{"compound": "Sc3Hf2N4", "space_group": "R-3m", "system": "+0.5% uniaxial strain along [0001]", "method": "PET-OMat-S (machine-learned potential)", "volume [Å³/atom]": 13.1}
{"compound": "orthorhombic Au2BaP4", "space_group": "Fddd, orthorhombic", "method": "HSE", "longest distance from P to its first shell of neighbours [Å]": 2.361}
{"compound": "monoclinic SnAlAuSe4", "space_group": "C2, monoclinic", "system": "C2 order", "method": "GGA-PBEsol", "reflectance at 589 nm [%]": 32.80, "refractive index at 589 nm": 3.489, "extinction coefficient at 589 nm": 0.786, "refractive index at 193 nm": 1.898, "extinction coefficient at 193 nm": 2.013, "onset of strong absorption (10 per μm) [eV]": 1.047}
{"compound": "Ta7Co", "space_group": "Pm-3", "method": "PET-OMAD-S (machine-learned potential)", "volume [Å³/atom]": 16.9}
{"compound": "Föppl-structure LiO", "method": "GGA-PBEsol", "static permittivity": 9.0}
{"compound": "orthorhombic Al2Ga2AsSb3", "space_group": "Fmm2, orthorhombic", "system": "Aem2 order", "method": "PET-OMAD-S (machine-learned potential)", "volume [Å³/atom]": 27.2}
{"compound": "trigonal ordered In0.625Ga0.375Te", "space_group": "P3m1, trigonal", "method": "LDA", "calculated smallest direct gap [eV]": 0.181}
{"compound": "tetragonal ordered Hf0.5Ti0.5Rh3", "space_group": "P4/mmm, tetragonal", "system": "+2.4% biaxial strain in the (001) plane", "method": "r²SCAN", "density of states within about 0.2 eV of the Fermi level [states/eV per atom]": 0.909, "energy relative to the unstrained cell [meV/atom]": 17.88, "mean in-plane stress, positive in tension [GPa]": 7.720}